First-principles data

According to rev-vdW-DF2, SiH2Br* → SiH2* + Br* on Si-terminated TiSi(210) (b < c < a) has a Si-Br distance in the transition state (breaking bond) of 2.74 Å, a magnitude of the transition state's imaginary frequency (rigid slab) of 57 cm-1, a net Bader charge on the adsorbate in the transition state of -0.71 e and a zero-point correction to the forward barrier of -0.01 eV.